Computed values

With DFT (r2SCAN), we obtain for L12 Ni3Ge a net moment of 0.00 μB per atom.